{"compound": "hydrogen interstitial near the heterointerface of an amorphous HfO2 film on amorphous SiO2", "system": "site in a-HfO2 at 1.8 Å from interface no. 1, bound to 1 O in the +1 state and to 2 Hf in the -1 state", "method": "r2SCAN", "remark": "one site in one model; a metastable level in HSE06; the H stays a proton, with its electrons on the stack's own atoms; not converged with the cell's size; its depth differs with its charge; the same calculation in HSE06 missed its lab check", "transition level above valence band of amorphous HfO2 (+1/0) [eV]": 4.02}